Calculated properties

scalar-relativistic MP2 predicts that an isolated pair of neutral Y atoms (lowest electronic state found, relative to the separate atoms) (remark: not checked against measurements) has a potential energy of interaction with the atoms 0.3 Å apart of 9502.3 eV, a potential energy of interaction with the atoms 0.5 Å apart of 2326.8 eV, a potential energy of interaction with the atoms 0.6 Å apart of 1266.5 eV, a potential energy of interaction with the atoms 0.7 Å apart of 757.4 eV, a potential energy of interaction with the atoms 0.8 Å apart of 481.3 eV and a potential energy of interaction with the atoms 0.9 Å apart of 313.1 eV.
scalar-relativistic MP2 gives an isolated pair of neutral Re and Pt atoms (lowest electronic state found, relative to the separate atoms) (remark: not checked against measurements) a potential energy of interaction with the atoms 0.45 Å apart of 7686.3 eV, a potential energy of interaction with the atoms 0.5 Å apart of 5385.9 eV and a potential energy of interaction with the atoms 1 Å apart of 305.7 eV.
scalar-relativistic CCSD(T) gives the Ar–Br pair (neutral atoms, isolated) (pair energy minus the sum of the isolated-atom energies, lowest state found) (remark: not checked against measurements) a potential energy of interaction with the atoms 2.6 Å apart of 0.370 eV, a potential energy of interaction with the atoms 2.8 Å apart of 0.151 eV and a potential energy of interaction with the atoms 3 Å apart of 0.047 eV.
scalar-relativistic MP2 gives the Na–Ga pair (neutral atoms, isolated) (pair energy minus the sum of the isolated-atom energies, lowest state found) (remark: not checked against measurements) a potential energy of interaction with the atoms 1 Å apart of 54.84 eV, a potential energy of interaction with the atoms 1.1 Å apart of 34.97 eV, a potential energy of interaction with the atoms 1.2 Å apart of 23.13 eV, a potential energy of interaction with the atoms 1.3 Å apart of 15.83 eV, a potential energy of interaction with the atoms 1.4 Å apart of 11.13 eV and a potential energy of interaction with the atoms 1.5 Å apart of 7.977 eV.